Calculated properties

When the vapor-phase conversion of RhCl(CO)₂ to Rh(N(CH₃)₂)(CO)₂ by protonolysis with HN(CH₃)₂ (byproduct HCl) is calculated with collision-limit rate theory on r2SCAN-D4//ωB97X-D3(BJ) (remark: the same calculation in ωB97M-V missed its lab check on rates; no saddle was found, and the real rate may be far lower; the pair may be trapped as a complex), the log10 of an upper limit on the rate constant (cm³ molecule⁻¹ s⁻¹) at 100 °C in the high-pressure limit is -17.8, the log10 of an upper limit on the rate constant (cm³ molecule⁻¹ s⁻¹) at 200 °C in the high-pressure limit is -16.4, the log10 of an upper limit on the rate constant (cm³ molecule⁻¹ s⁻¹) at 300 °C in the high-pressure limit is -15.4 and the log10 of an upper limit on the rate constant (cm³ molecule⁻¹ s⁻¹) at 400 °C in the high-pressure limit is -14.7. We ran collision-limit rate theory on CCSD(T)//ωB97X-D3(BJ) on the gas-phase protolysis ZnCl2 + HN(CH3)2 → Zn(N(CH3)2)Cl + HCl (remark: the same calculation in ωB97M-V missed its lab check on rates; no saddle was found, and the real rate may be far lower) and found that its log10 of an upper limit on the rate constant (cm³ molecule⁻¹ s⁻¹) at 100 °C in the high-pressure limit is -24.4, its log10 of an upper limit on the rate constant (cm³ molecule⁻¹ s⁻¹) at 200 °C in the high-pressure limit is -21.2, its log10 of an upper limit on the rate constant (cm³ molecule⁻¹ s⁻¹) at 300 °C in the high-pressure limit is -19.1 and its log10 of an upper limit on the rate constant (cm³ molecule⁻¹ s⁻¹) at 400 °C in the high-pressure limit is -17.7. When AlCl₃ + N₂H₄ → Al(NH₂NH)Cl₂ + HCl (gas-phase protonolysis) is calculated with collision-limit rate theory on PBE0-D3(BJ)//ωB97X-D3(BJ) (remark: the same calculation in ωB97M-V missed its lab check on rates; no saddle was found, and the real rate may be far lower; the pair may be trapped as a complex; a second search found a slower path, over a saddle), the log10 of an upper limit on the rate constant (cm³ molecule⁻¹ s⁻¹) at 100 °C in the high-pressure limit is -15.7, the log10 of an upper limit on the rate constant (cm³ molecule⁻¹ s⁻¹) at 200 °C in the high-pressure limit is -14.4, the log10 of an upper limit on the rate constant (cm³ molecule⁻¹ s⁻¹) at 300 °C in the high-pressure limit is -13.5 and the log10 of an upper limit on the rate constant (cm³ molecule⁻¹ s⁻¹) at 400 °C in the high-pressure limit is -12.8. We ran collision theory for hard spheres 5 Å across on the gas-phase ligand exchange TaI5 + AlH(CH3)2 → TaHI4 + Al(CH3)2I (remark: not checked against measurements; no saddle was found, and the real rate may be far lower) and found that its log10 of an upper limit on the rate constant (cm³ molecule⁻¹ s⁻¹) at 100 °C in the high-pressure limit is -9.5, its log10 of an upper limit on the rate constant (cm³ molecule⁻¹ s⁻¹) at 200 °C in the high-pressure limit is -9.5, its log10 of an upper limit on the rate constant (cm³ molecule⁻¹ s⁻¹) at 300 °C in the high-pressure limit is -9.4 and its log10 of an upper limit on the rate constant (cm³ molecule⁻¹ s⁻¹) at 400 °C in the high-pressure limit is -9.4.